Calculated properties

Crystal; Symmetry; Method; Result
O₃SnZn; R32; SevenNet-l3i5 (machine-learned potential); bulk modulus 151 GPa
Fe₂Te; C2/m; PBEsol; "mass per unit volume 8.259 g cm⁻³; mean distance to the closest neighbouring atom 2.474 Å; unit cell dimension a 12.68 Å; lattice parameter b 3.927 Å; lattice parameter β (conventional cell) 97.51 deg; mean first-shell distance at the Fe site 2.683 Å"